First-principles data

compound & space group & case & method & remark & result \\
\hline
ZnO & F4̄3m, No. 216 & - & r2SCAN+rVV10, an upper bound & - & depth of the polar well 0.0 meV per atom; barrier to reversing the polarisation 0.0 meV per atom \\
SiTeS & P2₁/c, No. 14 & - & phonons at Γ and the response to a field (r2SCAN+rVV10) & - & static permittivity, as AMSET was given it 7.0; polar phonon's effective energy 45 meV \\
ordered ZnGe₀.₅Si₀.₅P₂ & I4̄, No. 82 & - & r2SCAN+rVV10 & - & net moment 0.00 μB/atom \\
ordered CuIn₀.₅Al₀.₅SeS & P1, No. 1 & - & HSE06 & - & net moment 0.00 μB/atom \\
Ti₂NbBi & P4₂/mmc, No. 131 & - & r²SCAN & - & net moment 0.45 μB/atom \\
CaCu₄P₃ & P4/mmm, No. 123 & (102) face & r²SCAN & - & surface energy 0.67 J/m2 \\
LiVF₃ & R3c, No. 161 & temperature: 300 & Boltzmann equation in r2SCAN+U & without scattering by spins & mean lattice thermal conductivity in r2SCAN+U at 300 K 3.56 W/(m K); lattice thermal conductivity in its worst direction at 300 K by the Boltzmann equation in r2SCAN+U 3.46 W/(m K); ratio of the best direction's lattice thermal conductivity to the worst's at 300 K by the Boltzmann equation in r2SCAN+U 1.08 \\
Sc₃Zr₂Sb₃ & P6₃/mcm, No. 193 & - & the Boltzmann equation for a metal (on r2SCAN's electron-phonon coupling, with PBEsol's spin-orbit correction) & - & mean free path of electrons at 300 K in r2SCAN, with any correction for spin-orbit coupling 7.6 nm; phonon-limited resistivity at 300 K 31.86 μΩ cm; resistivity at 300 K of a square wire 8 nm wide in r2SCAN, with any correction for spin-orbit coupling 28.1 μΩ cm; Drude lifetime of the electrons at 300 K in r2SCAN, with any correction for spin-orbit coupling 17.2 fs; ratio of the highest to the lowest resistivity by direction in r2SCAN, with any correction for spin-orbit coupling 2.09; phonon-limited resistivity at 300 K along the best direction in r2SCAN, with any correction for spin-orbit coupling 20.80 μΩ cm \\
Li₂SrSiTe₄ & I4̄2m, No. 121 & - & HSE06 & - & theoretical band gap 1.32 eV \\
Ag₂MgSiSe₄ & I4̄2m, No. 121 & - & derived from AMSET without the carriers' screening of phonons (r2SCAN's bands fitted to HSE06's, with spin-orbit coupling), and from the phonons' Boltzmann equation (r2SCAN) & - & peak figure of merit with electrons at 600 K for the lattice scaled from 300 K 0.466 \\
Ni₇Cu & Fm3̄m, No. 225 & - & r²SCAN & - & ratio of the second-greatest to the greatest of the three principal plasma energies 1; share of sunlight that a flat surface absorbs 27 %; transmittance of daylight through a film 10 nm thick 21 %; plasmonic quality −ε1/ε2 at 532 nm 0.61; reflectance at 532 nm 66 %; contrast of the reflectance between polarisations at 532 nm 0 points \\
AgGa(SeO₄)₂ & C2/m, No. 12 & - & HSE06 & - & theoretical band gap 3.39 eV \\